Simulation summary

1. second intermediate in the aqueous cleavage of the Ge-Ge bond of Ge(OH)2-Ge on an edge of a ten-atom cage cut from germanium and capped with H, as on a (100) face (a cluster model of germanium) by HF, 3 further explicit waters, etchant at 1 mol/L, associative path; at this point: with the bond broken and a new group on the center: ωB97M-V/SMD//B3LYP-D4 IAO atomic charge at the Ge centre 1.39 e, IAO partial charge of the leaving germanium atom -0.37 e, WBI of the newly formed Ge–F bond 0.59